At the DD-r2SCAN level, interstitial Ni in 4H-SiC in P63mc (net spin 2 μB at charge +2 and 1 μB at charge +1, in a metastable form at charge +1) (remark: such values missed their lab check) shows a reorganization energy in charge state +2, from the optimized geometry of charge state +1 of 0.61 eV, a mean number of phonons emitted (Huang–Rhys factor) on relaxing in charge state +2 from the charge +1 geometry of 17, a ħΩ (charge +2, +2/+1 configuration coordinate) of 33 meV, a reorganization energy in charge state +1, from the optimized geometry of charge state +2 of 0.50 eV, a mean number of phonons emitted (Huang–Rhys factor) on relaxing in charge state +1 from the charge +2 geometry of 16 and a ħΩ (charge +1, +2/+1 configuration coordinate) of 27 meV.

According to r²SCAN, yttrium in an interstitial position in elemental silicon (Si) (net spin 1 μB at charge +2 and 2 μB at charge +1) (remark: the spin is unsure; such values missed their lab check) has a reorganization energy in charge state +2, from the optimized geometry of charge state +1 of 0.06 eV, a mean number of phonons emitted (Huang–Rhys factor) on relaxing in charge state +2 from the charge +1 geometry of 2.2, a ħΩ (charge +2, +2/+1 configuration coordinate) of 26 meV, a reorganization energy in charge state +1, from the optimized geometry of charge state +2 of 0.05 eV, a mean number of phonons emitted (Huang–Rhys factor) on relaxing in charge state +1 from the charge +2 geometry of 2.1 and a ħΩ (charge +1, +2/+1 configuration coordinate) of 25 meV.

At the HSE06 level, substitutional manganese on the silicon site in beta-trisilicon tetranitride (net spin 2 μB at charge +1 and 3 μB at charge 0) (remark: such values missed their lab check) shows a reorganization energy in charge state +1, from the optimized geometry of charge state 0 of 0.74 eV, a mean number of phonons emitted (Huang–Rhys factor) on relaxing in charge state +1 from the charge 0 geometry of 10, a ħΩ (charge +1, +1/0 configuration coordinate) of 63 meV, a reorganization energy in charge state 0, from the optimized geometry of charge state +1 of 0.84 eV, a mean number of phonons emitted (Huang–Rhys factor) on relaxing in charge state 0 from the charge +1 geometry of 11 and a ħΩ (charge 0, +1/0 configuration coordinate) of 65 meV.

At the DD-r2SCAN level, substitutional lithium on the hafnium site in monoclinic hafnium dioxide (net spin 1 μB at charge 0 and 0 μB at charge -1) (remark: such values missed their lab check) shows a reorganization energy in charge state 0, from the optimized geometry of charge state -1 of 1.48 eV, a mean number of phonons emitted (Huang–Rhys factor) on relaxing in charge state 0 from the charge -1 geometry of 43, a ħΩ (charge 0, 0/-1 configuration coordinate) of 30 meV, a reorganization energy in charge state -1, from the optimized geometry of charge state 0 of 1.67 eV, a mean number of phonons emitted (Huang–Rhys factor) on relaxing in charge state -1 from the charge 0 geometry of 50 and a ħΩ (charge -1, 0/-1 configuration coordinate) of 30 meV.

According to HISS, Os on Si's site in alpha-quartz SiO2 in P3221 (net spin 2 μB at charge 0 and 3 μB at charge -1, in a metastable form at charge 0) (remark: a lower electronic state was found; such values missed their lab check) has a reorganization energy in charge state 0, from the optimized geometry of charge state -1 of 1.48 eV, a mean number of phonons emitted (Huang–Rhys factor) on relaxing in charge state 0 from the charge -1 geometry of 40, a ħΩ (charge 0, 0/-1 configuration coordinate) of 31 meV, a reorganization energy in charge state -1, from the optimized geometry of charge state 0 of 1.49 eV, a mean number of phonons emitted (Huang–Rhys factor) on relaxing in charge state -1 from the charge 0 geometry of 38 and a ħΩ (charge -1, 0/-1 configuration coordinate) of 33 meV.

At the HSE06 level, cobalt in an interstitial position in α-aluminium oxide in R-3c (net spin 2 μB at charge +1 and 1 μB at charge 0) (remark: one charge is never the lowest (negative U); from an extrapolated curve; such values missed their lab check) shows a reorganization energy in charge state 0, from the optimized geometry of charge state +1 of 2.21 eV and a mean number of phonons emitted (Huang–Rhys factor) on relaxing in charge state 0 from the charge +1 geometry of 66.

At the DD-r2SCAN level, substitutional silver on the gallium site in gallium mononitride (GaN) (net spin 2 μB at charge 0 and 1 μB at charge -1) (remark: such values missed their lab check) shows a reorganization energy in charge state 0, from the optimized geometry of charge state -1 of 0.40 eV, a mean number of phonons emitted (Huang–Rhys factor) on relaxing in charge state 0 from the charge -1 geometry of 9.1, a ħΩ (charge 0, 0/-1 configuration coordinate) of 34 meV, a reorganization energy in charge state -1, from the optimized geometry of charge state 0 of 0.42 eV, a mean number of phonons emitted (Huang–Rhys factor) on relaxing in charge state -1 from the charge 0 geometry of 9.3 and a ħΩ (charge -1, 0/-1 configuration coordinate) of 36 meV.

According to r²SCAN, Ge on Al's site in wurtzite AlN in P63mc (net spin 1 μB at charge 0 and 0 μB at charge -1) (remark: one charge is never the lowest (negative U); such values missed their lab check) has a reorganization energy in charge state 0, from the optimized geometry of charge state -1 of 1.33 eV and a reorganization energy in charge state -1, from the optimized geometry of charge state 0 of 1.58 eV.

At the r²SCAN level, a gallium monovacancy in monoclinic gallia (on the Ga site with 4 O neighbours at a mean 1.84 Å, net spin 1 μB at charge -2 and 0 μB at charge -3, in a metastable form at charge -3) (remark: one charge is never the lowest (negative U); such values missed their lab check) shows a reorganization energy in charge state -2, from the optimized geometry of charge state -3 of 0.81 eV, a mean number of phonons emitted (Huang–Rhys factor) on relaxing in charge state -2 from the charge -3 geometry of 19, a ħΩ (charge -2, -2/-3 configuration coordinate) of 34 meV, a reorganization energy in charge state -3, from the optimized geometry of charge state -2 of 1.16 eV, a mean number of phonons emitted (Huang–Rhys factor) on relaxing in charge state -3 from the charge -2 geometry of 26 and a ħΩ (charge -3, -2/-3 configuration coordinate) of 39 meV.

At the r²SCAN level, a pair made of hydrogen in an interstitial position and a zinc monovacancy in indium gallium zinc oxide (InGaZnO<sub>4</sub>) in P2/m (with its cations ordered, net spin 1 μB at charge 0 and 0 μB at charge -1) (remark: one charge is never the lowest (negative U); from an extrapolated curve; such values missed their lab check) shows a reorganization energy in charge state 0, from the optimized geometry of charge state -1 of 0.34 eV and a mean number of phonons emitted (Huang–Rhys factor) on relaxing in charge state 0 from the charge -1 geometry of 6.8.

At the HISS level, hydrogen in an interstitial position in germanium (Ge) (net spin 0 μB at charge +1 and 1 μB at charge 0) (remark: one charge is never the lowest (negative U); such values missed their lab check) shows a reorganization energy in charge state +1, from the optimized geometry of charge state 0 of 0.06 eV, a mean number of phonons emitted (Huang–Rhys factor) on relaxing in charge state +1 from the charge 0 geometry of 3.2, a ħΩ (charge +1, +1/0 configuration coordinate) of 18 meV, a reorganization energy in charge state 0, from the optimized geometry of charge state +1 of 0.05 eV, a mean number of phonons emitted (Huang–Rhys factor) on relaxing in charge state 0 from the charge +1 geometry of 3.0 and a ħΩ (charge 0, +1/0 configuration coordinate) of 17 meV.